Q: What does r²SCAN give for RhSbTe (space group P2_13)?
A: The average on-site force constant of Rh is 201 N/m, the average on-site force constant of Sb is 170 N/m and the average on-site force constant of Te is 168 N/m.

Task: estimate the r²SCAN result for Y2RhSbO7 (space group Imma).
Answer: average on-site force constant of Y 199 N/m, average on-site force constant of Rh 473 N/m, average on-site force constant of Sb 592 N/m and average on-site force constant of O 223 N/m

Q: What does r²SCAN+rVV10 give for defect chalcopyrite ZnAl2Te4?
A: The average on-site force constant of Zn is 82 N/m, the average on-site force constant of Al is 137 N/m and the average on-site force constant of Te is 114 N/m.

Q: What does r²SCAN give for Sc2Co21B6 (space group Fm-3m)?
A: The average on-site force constant of Sc is 161 N/m, the average on-site force constant of Co is 173 N/m and the average on-site force constant of B is 158 N/m.

Task: estimate the r²SCAN result for La2AgCuO2Te2 (space group P-4m2).
Answer: average on-site force constant of Ag 53 N/m, average on-site force constant of La 158 N/m, average on-site force constant of Cu 17 N/m, average on-site force constant of O 118 N/m and average on-site force constant of Te 92 N/m

Task: estimate the r²SCAN result for Gd2OSeF2 (space group P6_3/m).
Answer: average on-site force constant of Gd 189 N/m, average on-site force constant of O 164 N/m, average on-site force constant of Se 103 N/m and average on-site force constant of F 96 N/m

Task: estimate the r²SCAN+rVV10 result for CH5ClNO3PZn (space group P2_1/c).
Answer: average on-site force constant of N 975 N/m, average on-site force constant of H 247 N/m, average on-site force constant of Zn 180 N/m, average on-site force constant of C 774 N/m, average on-site force constant of P 992 N/m and average on-site force constant of O 350 N/m

Task: estimate the r²SCAN+U result for ScSnMoO6 (space group P4_2nm).
Answer: average on-site force constant of Sc 233 N/m, average on-site force constant of Sn 390 N/m, average on-site force constant of Mo 475 N/m and average on-site force constant of O 218 N/m

Task: estimate the r²SCAN+U result for CaCrTi(PO4)3 (space group R3c).
Answer: average on-site force constant of Ca 113 N/m, average on-site force constant of Cr 390 N/m, average on-site force constant of Ti 397 N/m, average on-site force constant of P 1003 N/m and average on-site force constant of O 357 N/m

Q: What does r²SCAN give for Sr2HoRuO6 (space group P21/c)?
A: The average on-site force constant of Sr is 98 N/m, the average on-site force constant of Ho is 269 N/m, the average on-site force constant of Ru is 563 N/m and the average on-site force constant of O is 177 N/m.

Task: estimate the r²SCAN+U result for AlWO4 (space group Cmmm).
Answer: average on-site force constant of Al 271 N/m, average on-site force constant of W 535 N/m and average on-site force constant of O 272 N/m

Task: estimate the r²SCAN result for Sc4BiS2 (space group Cmcm).
Answer: average on-site force constant of Sc 112 N/m, average on-site force constant of Bi 113 N/m and average on-site force constant of S 168 N/m